First-principles data

* tetragonal BaSrRu$_2$O$_6$ [P4/mmm, #123], (001) in-plane biaxial strain of -4.5%: PBE strain perpendicular to the (001) plane 5.697 %